Calculated properties

Compound & Space group & Case & Functional & Remark & Result & experiment \\
\hline
HfLuBa2HO5 & P4/mmm, No. 123 & - & DFT-r2SCAN & - & ρ 7.84 g/cm³; energy above the convex hull of competing phases 25 meV per atom; cohesive energy per atom 6.28 eV/atom & - \\
Al2Ac & Fd-3m, No. 227 & (2 1 1) facet & DFT-r2SCAN & - & work function 3.16 eV & - \\
Ge2Si17 & R3, No. 146 & - & DFT-HSE06 & - & formation energy per atom 0.01 eV/atom & - \\
LiTi13Al26 & Pmmm & - & DFT-r2SCAN & - & K_0 112 GPa & - \\
copper(II) oxide & P4_2/m, No. 84 & - & r2SCAN+U & - & ρ 6.58 g/cm³; energy above the convex hull of competing phases 48 meV per atom & CuO (tenorite, C2/c): density = 6.509 g/cm³ (299 K, X-ray density) \\
La2PbS4 & Fd-3m, No. 227 & - & DFT-r2SCAN & - & ρ 4.58 g/cm³; energy above the convex hull of competing phases 90 meV per atom; cohesive energy per atom 5.10 eV/atom & - \\
BeZnS2 & Pna2_1, No. 33 & - & a learned potential, harmonic, on a structure that the potential relaxed and DFT didn't & - & MLIP-predicted lowest ω_opt(Γ) (< 0 if imaginary) 91 cm-1; highest zone-centre mode wavenumber from an ML force field neglecting LO/TO splitting 588 cm-1; lowest vibrational wavenumber among modes that double the unit cell (machine-learned force field, negative when imaginary) 75 cm-1; MLIP minimum phonon frequency ω_min (negative if imaginary, otherwise 0) 0 cm-1; highest phonon wavenumber calculated with a machine-learning force field 632 cm-1; first moment of the normalised phonon DOS from a machine-learned potential 312 cm-1 & - \\
ZnSr2Ge2OSe6 & P-42_1m, No. 113 & arsenic-on-selenium substitution (As_Se) & the study of a defect (r2SCAN+rVV10, against HSE06's band edges) & - & ΔE_f of the defect at midgap under optimal growth conditions for its formation 1.56 eV & - \\
Pd6Fe2B & Fm-3m, No. 225 & - & DFT-r2SCAN & - & computed band gap E_g 0.00 eV & - \\
CdSiP2 & Pca21 & - & DFT-r2SCAN & - & net spin moment 0.00 μB/atom & - \\
topaz (Al2SiO4F2) & - & (2 1 0) facet & DFT-r2SCAN & - & surface energy γ 1.34 J/m2 & - \\
NiLuEr & Pnma, No. 62 & - & DFT-r2SCAN & - & shear modulus G 23 GPa; E 63 GPa & - \\
InPd8B & R-3, No. 148 & (2-1-13) facet & DFT-r2SCAN & - & work function 4.92 eV & - \\
ScLiCs2As2 & P-4m2, No. 115 & (0 0 1) facet & r2SCAN+rVV10 & - & ionization potential (IP) 1.45 eV & - \\
SnPt5Hf & P4/mmm, No. 123 & - & DFT-r2SCAN & - & ρ 17.29 g/cm³; energy above the convex hull of competing phases 4 meV per atom; cohesive energy per atom 6.29 eV/atom; density of states at the Fermi energy 0.10 per eV per atom & - \\
ZnCdMgAs2 & P3m1, No. 156 & - & G0W0 with spin-orbit coupling & - & computed band gap E_g 0.63 eV & - \\
TaHfAlSr3O9 & P3m1, No. 156 & - & DFT-r2SCAN & - & net spin moment 0.00 μB/atom & - \\
LiAc2NbO6 & P21/c & neutral O vacancy & DFT-r2SCAN & - & total magnetic moment change ΔM upon vacancy formation 0.00 μ_B & - \\
thallium(I) tungstate & P-1, No. 2 & - & r2SCAN+U & - & net spin moment 0.00 μB/atom & - \\
OsTeS & P213 & (110) surface & r2SCAN+rVV10 & - & surface energy γ 1.58 J/m2 & - \\
ThScCu4 & F-43m & - & DFT-r2SCAN & - & ρ 8.99 g/cm³; energy above the convex hull of competing phases 99 meV per atom; cohesive energy per atom 4.37 eV/atom; density of states at the Fermi energy 0.97 per eV per atom & - \\
BiPd6Pa & P4/mmm, No. 123 & - & DFT (LDA) & - & ρ 13.47 g/cm³; energy above the convex hull of competing phases 34 meV per atom; density of states at the Fermi energy 0.66 per eV per atom & - \\
LuAP (LuAP) & - & - & r2SCAN for the defects, against the other code's G0W0 band edges & - & p-type Fermi-level pinning energy relative to the G₀W₀ valence band maximum 1.47 eV; E_CBM(G0W0) − E_F at the n-type doping limit 2.40 eV & - \\
Al2SrLi2O2N2 & P4_2/m, No. 84 & - & DFT-HSE06 & - & computed band gap E_g 4.80 eV & - \\
cerussite (lead carbonate) & - & - & DFT-r2SCAN & - & shear modulus G 23 GPa; E 62 GPa & - \\
SrCo2O4 & Pnma & (111) surface, no spin & DFT-r2SCAN & - & surface energy γ 1.61 J/m2 & - \\
Zr3Ga2Ge3Te & Pmmn & - & DFT-r2SCAN & - & formation energy per atom -0.67 eV/atom & - \\
silver sulphide & Cmcm, No. 63 & - & r2SCAN, harmonic & relaxed again to a c axis 8% shorter than its try's & min. optical phonon freq. at Γ (DFT-r2SCAN, neg. if imag.) 33 cm-1; highest Γ-point phonon frequency without LO-TO splitting (r2SCAN) 287 cm-1; r2SCAN minimum phonon frequency ω_min over cell-doubling modes (< 0 if imaginary) 21 cm-1; phonon ω_min (r2SCAN, negative if imaginary, else 0) 0 cm-1; maximum phonon frequency (r2SCAN) 310 cm-1; ⟨ω_ph⟩ (r2SCAN) 124 cm-1 & - \\
Cu3Cs2O4 & C2/m, No. 12 & - & r2SCAN+U+rVV10 & - & ρ 5.27 g/cm³; energy above the convex hull of competing phases 44 meV per atom; density of states at the Fermi energy 0.11 per eV per atom & - \\
full-Heusler SnTiPd2 & - & - & DFT-r2SCAN & - & net spin moment 0.00 μB/atom & - \\
Ba2SiSe4 & Pnma, No. 62 & - & r2SCAN+rVV10 & - & E_ST(h⁺) 0.22 eV; depth of the hole polaron level 1.31 eV & - \\
barium iodide & Pnnm, No. 58 & - & DFT-HSE06 & - & computed smallest direct gap 5.00 eV; ρ 3.90 g/cm³ & BaI2 (orthorhombic, Pnma): density = 5.15 g/cm³ (298 K) \\